formula  space group  system  method  remark  result
Nb3N2  C2/m, monoclinic  -  r2SCAN  -  theoretical band gap 0.0 eV
Y2MgTe4  Fd-3m  (100) surface, slab: large  the study of adsorption in HSE06+D4 (starting from r2SCAN's structures)  at this coverage  adsorption energy of hydrogen from HSE06 with the D4 dispersion correction 0.65 eV